DFT results

We ran B3LYP on ordered Si₀.₅Ge₀.₅ [P3̄m1, No. 164] and found that its theoretical band gap is 1.67 eV. Measurements on Si0.5Ge0.5 (alloy, amorphous) find an optical gap of 1.45 eV (film, hydrogenated a-Si,Ge:H, about 50 at.% Ge, glow discharge, Tauc plot).
When Pb₂SbNbO₆ [Pmm2, No. 25] is calculated with HSE06@PBE, the theoretical band gap is 1.31 eV.